r²SCAN, for one domain at 0 K gives zinc-blende Ge0.5Si0.5 in F-43m, cubic an absolute value of the piezoelectric charge constant d33 along the c axis of 0.0 pC/N.

DFT (r2SCAN) gives tetragonal Rb3MgH5 in I4/mcm, tetragonal a r2SCAN high-frequency relative permittivity of 2.71.